1. monoclinic Bi₂F₈KRb (C2/m, No. 12): PBEsol (remark: without LO-TO splitting) highest-frequency Γ mode without LO–TO splitting 420 cm^-1
2. trigonal AgCsF₆Hf (P312, No. 149), shear strain of +2.25% between the [1-100] and [11-20] directions: r2SCAN energy difference ΔE with respect to the unstrained lattice 0.098 meV atom⁻¹, σ_shear 0.069 GPa